DFT results

With PET-OMat-S (machine-learned potential), we obtain for CaAlYZn (P4mm) a ΔEf of -0.3 eV/atom.